cubic ordered Ga0.875Al0.125As (space group F-43m), Ag_Ga defect, an ordered alloy, on the 24g site with 4 As neighbours at a mean 2.46 Å by HSE06 hybrid DFT => nearest-neighbour Ag–As distance, charge state 0 2.51 Å, displacement of Ag from the lattice site in charge state 0 0.02 Å